Simulation summary

1. Cs2NaPuBr5 [Cmc21, #36]: r2SCAN+U mean Bader charge (Cs) 0.84 e, mean Bader charge (Na) 0.87 e, mean Bader charge (Pu) 1.51 e, mean Bader charge (Br) -0.81 e
2. Ag5Au [Cmmm, #65]: r²SCAN mean Bader charge (Ag) 0.07 e, mean Bader charge (Au) -0.37 e
3. RuAuSb6 [C2/m]: r2SCAN+rVV10 mean Bader charge (Ru) -0.49 e, mean Bader charge (Au) -0.67 e, mean Bader charge (Sb) 0.19 e
4. Ba6PdPtAg2 [P21/c]: r²SCAN mean Bader charge (Ba) 1.05 e, mean Bader charge (Pd) -1.61 e, mean Bader charge (Pt) -1.78 e, mean Bader charge (Ag) -1.45 e
5. YAuSnSeS2 [Cmcm, #63]: r2SCAN+rVV10 mean Bader charge (Y) 2.02 e, mean Bader charge (Au) -0.05 e, mean Bader charge (Sn) 1.10 e, mean Bader charge (Se) -1.04 e, mean Bader charge (S) -1.01 e
6. K2SrPbCl6 [P21/c, #14]: r2SCAN+rVV10 mean Bader charge (K) 0.87 e, mean Bader charge (Sr) 1.62 e, mean Bader charge (Pb) 1.34 e, mean Bader charge (Cl) -0.78 e
7. ErCu4Al8 [I4/mmm, #139]: r²SCAN mean Bader charge (Er) 1.39 e, mean Bader charge (Cu) -1.52 e, mean Bader charge (Al) 0.58 e
8. Mn(HSO4)2 [P21/c, #14]: r2SCAN+U mean Bader charge (Mn) 1.67 e, mean Bader charge (H) 0.66 e, mean Bader charge (S) 4.08 e, mean Bader charge (O) -1.39 e
9. GaBr3 [P21/c, #14]: r2SCAN+rVV10 mean Bader charge (Ga) 1.39 e, mean Bader charge (Br) -0.46 e
10. Cs4Mn3SnBr12 [Im-3m, #229]: r2SCAN+U+rVV10 mean Bader charge (Cs) 0.86 e, mean Bader charge (Mn) 1.36 e, mean Bader charge (Sn) 1.23 e, mean Bader charge (Br) -0.73 e
11. Sc11Ni4In9 [Cmmm, #65]: r²SCAN mean Bader charge (Sc) 1.42 e, mean Bader charge (Ni) -1.47 e, mean Bader charge (In) -1.08 e
12. δ-Pd2Al3: r²SCAN mean Bader charge (Pd) -2.63 e, mean Bader charge (Al) 1.76 e
13. TlGdZnSe3 [Cmcm, #63]: r2SCAN+rVV10 mean Bader charge (Tl) 0.62 e, mean Bader charge (Gd) 1.84 e, mean Bader charge (Zn) 0.70 e, mean Bader charge (Se) -1.06 e
14. YMnB [P4/nmm, #129]: r2SCAN+rVV10 mean Bader charge (Y) 1.26 e, mean Bader charge (Mn) 0.32 e, mean Bader charge (B) -1.58 e
15. K2CoSiO4 [Pca21, #29]: r2SCAN+U mean Bader charge (K) 0.85 e, mean Bader charge (Co) 1.35 e, mean Bader charge (Si) 3.30 e, mean Bader charge (O) -1.58 e
16. La2CuSb4 [P-4m2, #115]: r2SCAN+rVV10 mean Bader charge (La) 1.51 e, mean Bader charge (Cu) -0.29 e, mean Bader charge (Sb) -0.69 e